compound	system	method	remark	isotropic ¹⁷O hyperfine coupling [MHz]	principal ¹⁷O hyperfine value (smallest in size) [MHz]	principal ¹⁷O hyperfine value (middle in size) [MHz]	principal ¹⁷O hyperfine value (largest in size) [MHz]
amorphous InGaZnO4 of low density (5.53 g/cm³)	O atom (neighbours Zn at 1.85 Å (which has 3 O), Ga at 1.91 Å (4 O), In at 2.21 Å (6 O), In at 2.41 Å (6 O); 2.69 Å from the defect) at interstitial H (charge 0; as H on metal; nearest metals Zn at 1.8 Å, Zn at 1.8 Å, Zn at 2.8 Å, Ga at 3.1 Å and Ga at 3.1 Å)	LAK on r²SCAN geometries	a learned potential made the glass; the structure isn't a minimum in HSE06; this form is never the stable one in HSE06	-17.5	-7.2	-7.2	-38.1